First-principles data

We ran RPBE//rev-vdW-DF2 on the reaction Ti(N(CH3)2)2Cl2* → Ti(N(CH3)2)2Cl* + Cl* on Si-terminated C54-TiSi2(111) precovered with 7.3 CH3 per nm² (1.36 nm² cell) (remark: the surface itself rearranges; the layer rearranges into a lower form than its reference; an adsorbed state may be short-lived; the layer has a lower arrangement that the search missed; counts from the reactant's rearranged layer; the top may be too high, as its layer is in a higher form than the reactant's; may include a further rebuilding of the surface; the reactant is unbound in this method, so this means little) and found that its activation barrier from the adsorbed reactant is 2.56 eV. We ran DD-PBE0 on interstitial H in amorphous In-W-Zn oxide (In:W:Zn = 3:1:2) (mean over sites) (remark: a learned potential made the glass; not checked against measurements; in r2SCAN it would probably ionise first at some sites) and found that its lowest single-hop barrier (charge -1, H moves among the metals) is 0.90 eV. We ran r²SCAN+rVV10 on layered hexagonal (held flat) Al0.75Sc0.25N with Mg on 4.17% of the cation sites and Si on 4.17% of the cation sites (stress-free, one quasi-random Al32Sc12Si2Mg2N48 cell) (remark: not checked against measurements) and found that its lattice constant a is 3.398 Å and its lattice constant c is 4.245 Å. When the reaction MoCp(CO)2(NO)* + O* → MoCp(CO)(NO)* + CO2* on Mo(110) precovered with 4.6 O per nm² (1.75 nm² cell) is calculated with r²SCAN+rVV10//rev-vdW-DF2 (remark: the same calculation in rev-vdW-DF2 missed its lab check on clean surfaces' barriers; the barrier may be too high, as the path starts above the reactants' lowest state), the activation barrier from the separately adsorbed reactants is 3.26 eV.